Calculations on melt-quenched amorphous Ga–Te–S (17 at.% Ga, 50 at.% Te and 33 at.% S) with r2SCAN with HSE06's shift (remark: a learned potential made the glass) yield a refractive index at 1550 nm of 3.709. Calculations on melt-quenched amorphous Ta$_{0.56}$Hf$_{0.23}$Al$_{0.15}$Ti$_{0.06}$O$_x$ with r2SCAN+rVV10 (remark: a learned potential made the glass) yield a density of 7.325 g/cm³, a Young's modulus of 109.465 GPa, a mean coordination of the cations of 5.645, a mean bond length of 1.981 Å and a formation energy of -3.208 eV/atom. Calculations on melt-quenched amorphous TiPbO$_x$ (Ti:Pb = 83:17) with r2SCAN+rVV10 (remark: a learned potential made the glass) yield a Cahill-Pohl minimum thermal conductivity at 300 K of 0.97 W/(m K), a Cahill-Pohl minimum thermal conductivity at high temperature of 1.1 W/(m K), a longitudinal speed of sound of 5.17 km/s and a transverse speed of sound of 2.71 km/s. With r2SCAN+rVV10, we obtain for melt-quenched amorphous Ba$_{0.4}$Hf$_{0.3}$Zr$_{0.3}$O$_x$ (remark: a learned potential made the glass; this method failed its lab check; its conductivities tend to be low) a Allen-Feldman thermal conductivity (600 K) of 0.667 W/(m K).